Calculated properties

CoNi3O4 in Cmmm, Fe substituting for Co, 1 in 4
functional: r²SCAN
remark: doubtful: it includes the strain energy of another functional's geometry
substitution energy: -1.2 eV

GaIn2P3 in I-4m2, (100) surface plane, film 4.0 angstroms in thickness
functional: GGA-PBE
VBM depth below vacuum: 5.3 eV